DFT results

r2SCAN+rVV10 predicts that LiSi₂N₃ (space group Cmc2₁) has a net moment of 0.00 μB/atom.